First-principles data

Calculations on S-for-Al substitution at the Σ5 (310)[001] symmetric tilt grain boundary in RuAl of CsCl type (substituted for Al where the boundary is most open, one solute atom per 0.84 nm² of grain boundary) with r2SCAN meta-GGA (remark: not checked against measurements) yield a ΔE_seg from a substitutional site in bulk RuAl (negative = attractive) of -0.81 eV.